Calculated properties

silicon substituted for aluminum at the coincidence-site-lattice (CSL) interface of NiAl(110) and Ru(0001), energetically preferred site, coverage of one solute per 0.93 nm², surface cells matched 8:15, misorientation 30°, Ru in-plane strains -0.2% and -2.2% / r2SCAN meta-GGA (remark: an idealized interface, with no sites tried inside the Ru) / shortest Si-Ni distance from the solute: 2.34 Å / shortest Si-Ru distance from the solute: 2.38 Å / shortest Si-Al distance from the solute: 2.74 Å / Bader charge of the Si solute: 0.35 e / Voronoi volume of the Si solute: 11.8 Å³
Si substituting for Ni at the Σ3 (111)[1-10] symmetric tilt grain boundary in CsCl-type NiAl, most stable site, one solute atom per 0.57 nm² / r2SCAN meta-GGA / shortest Si-Ni distance from the solute: 2.19 Å / shortest Si-Al distance from the solute: 2.52 Å / Bader charge of the Si solute: -1.30 e / Voronoi volume of the Si solute: 12.7 Å³